First-principles data

Q: What does LAK + defect scattering theory give for one extra Cl atom in titanium disilicide [Fddd, orthorhombic] (on the Si sublattice, displacing the host Si, axes ordered a < b < c) (remark: not checked against measurements; less reliable, as a host atom has left its site)?
A: The Δρ0,avg/c in the dilute limit is 21.5 μΩ cm per at.%.

Task: estimate the RPBE + defect scattering theory result for the rearranged defect that replaces one Al with C in platinum dialuminide [Fm3̄m, cubic] (remark: not checked against measurements; less reliable, as a host atom has left its site).
Answer: dρ_0/dc (c → 0) 14.8 μΩ cm per at.%

Task: estimate the RPBE + defect scattering theory result for one extra Al atom in Ni₅Al₃ [Cmmm, orthorhombic] (on the Ni sublattice, displacing the host Ni, axes chosen with a < b) (remark: not checked against measurements; less reliable, as a host atom has left its site; may depend on the cell's size).
Answer: Δρ0,avg/c in the dilute limit 46.9 μΩ cm per at.%

Q: What does LAK + defect scattering theory give for the rearranged defect that started as C on the Ca site in Al₂Ca [Fd3̄m, cubic] (remark: not checked against measurements; a host atom left its site as it relaxed)?
A: The dρ_0/dc (c → 0) is 32.4 μΩ cm per at.%.

Task: estimate the r2SCAN + defect scattering theory result for an oxygen–vacancy defect pair (Oᵢ–Vac_Al) in Al₂Lu [Fd3̄m, cubic] (remark: not checked against measurements).
Answer: dρ_0/dc (c → 0) 36.5 μΩ cm per at.%

Task: estimate the RPBE + defect scattering theory result for an oxygen–vacancy defect pair (Oᵢ–Vac_Al) in titanium trialuminide [I4/mmm, tetragonal] (vacancy on the 2b Al site, in a hole beside the vacant site, D022 structure) (remark: not checked against measurements).
Answer: Δρ0,avg/c in the dilute limit 19.8 μΩ cm per at.%

Task: estimate the RPBE + defect scattering theory result for a nitrogen–vacancy defect pair (Nᵢ–Vac_Al) in niobium trialuminide [I4/mmm, tetragonal] (Al vacancy at Wyckoff 2b, D0_22 structure) (remark: not checked against measurements; only the initial slope, as a whole at.% may add far less; may not be converged with the cell's size).
Answer: Δρ0,avg/c in the dilute limit 46.2 μΩ cm per at.%

Q: What does r2SCAN + defect scattering theory give for a fluorine–vacancy defect pair (Fᵢ–Vac_Cu) in copper dialuminide [I4/mcm, tetragonal] (remark: not checked against measurements; only metastable, as the same atoms are lower as a pair)?
A: The Δρ0,avg/c in the dilute limit is 8.01 μΩ cm per at.%, the dilute-limit defect resistivity per at.% for current along a is 8.32 μΩ cm per at.% and the c-axis residual resistivity per atomic percent in the dilute limit is 7.40 μΩ cm per at.%.

Task: estimate the RPBE + defect scattering theory result for interstitial N next to a vacancy of Al in Al8Mo3 [C2/m] (vacancy on the 4i Al site whose nearest neighbor is Mo at 2.55 Å, cell with β = 101°) (remark: not checked against measurements; only the initial slope, as a whole at.% may add far less).
Answer: Δρ0,avg/c in the dilute limit 172 μΩ cm per at.%

Task: estimate the LAK + defect scattering theory result for Al on Si's site near Si on Ni's site in nickel disilicide [Fm3̄m, cubic] (remark: not checked against measurements; the real crystal may never be dilute in its defects).
Answer: dρ_0/dc (c → 0) 18.3 μΩ cm per at.%